First-principles data

compound  space group  functional  theoretical E_gap [eV]
BaCaH2N2  I41md  GGA-PBEsol  1.40